We ran r2SCAN meta-GGA on the (110) Mg4TiPt5 surface [P4/mmm] (4.1 Å slab) and found that its mean distance to the nearest neighbour is 2.667 Å, its distance between the film's outermost nuclei is 2.487 Å and its shortest distance between two atoms is 2.586 Å.
We ran DFT-LDA on a P-for-Se substitution in Cs2CaSe2 [C2/c] (sublattice concentration 1/12) (remark: doubtful) and found that its calculated widest gap near the Fermi level is 1.314 eV.